Computed values

formula & functional & interface energy [J/m²] \\
\hline
Pt$_3$In/Ge(111) interface & r²SCAN & -1.14 \\
CoSi$_2$/Si(110) interface, with C segregated at the interface & r²SCAN & 1.29 \\
VPt/AlSb(110) interface & r²SCAN & 0.38 \\
HfMo$_2$/AlN(0001) interface & r²SCAN & 1.73 \\
HfNi$_2$Ga/CdSe(000$\bar{1}$) interface & r²SCAN & -0.17 \\
Hf2Pd on ZnO(0001) & r²SCAN & -5.01 \\
TiGe2 on AlN(10-10) & r²SCAN & 1.40 \\
OsO$_2$/AlN(000$\bar{1}$) interface & r²SCAN & -3.59 \\
CoSi on Si(110), with segregated Y & r²SCAN & 0.84 \\
HfAl3 on ZnSe(001) & r²SCAN & 0.72 \\
Ta$_2$AlC/GaN(10$\bar{1}$0) interface & r²SCAN & 1.01 \\
Ta$_2$C/4H-SiC(0001) interface & r²SCAN & 1.40 \\